Calculated properties

crystal & case & method & remark & ⁶⁷Zn NMR quadrupolar coupling parameter C_Q [MHz] & electric-field-gradient (EFG) asymmetry η \\
\hline
a-InGaZnO$_4$ obtained at a quenching rate of 270 K ps⁻¹ & Zn atom (bonded to 4 O at 1.92 to 2.15 Å), defect-free, melt-quenched sample 1 & DFT-r2SCAN & such values missed their lab check; a learned potential made the glass & 27.4 & 0.62 \\